Calculated properties

| crystal | symmetry | system | method | result |
|---|---|---|---|---|
| IrNi | I41/amd, tetragonal | - | LDA | density of electronic states g(E) within roughly 0.2 eV on either side of the Fermi level 1.054 states/eV per atom; ⟨v_F⟩ 3.578 10⁵ m/s |
| SrCuGa | P63/mmc, hexagonal | - | WC | density of electronic states g(E) within roughly 0.2 eV on either side of the Fermi level 0.783 states/eV per atom |
| Pt3HgIn2 | P4/mmm, tetragonal | - | r2SCAN | density of electronic states g(E) within roughly 0.2 eV on either side of the Fermi level 0.408 states/eV per atom |
| Co4CuAl5 | R-3m | +3% biaxial strain in the (0001) plane | LDA | density of electronic states g(E) within roughly 0.2 eV on either side of the Fermi level 0.591 states/eV per atom |